Calculated properties

compound	symmetry	functional	result
La7Sn	Fm-3m	r2SCAN	absorption cross section per unit volume of a small sphere in water from 400 to 700 nm 17 μm²/μm³; absorption cross section per unit volume of a small sphere in water from 700 to 1350 nm 3.3 μm²/μm³
LaCoRuGe2	I-4m2	r2SCAN	N(EF) 0.57 per eV per atom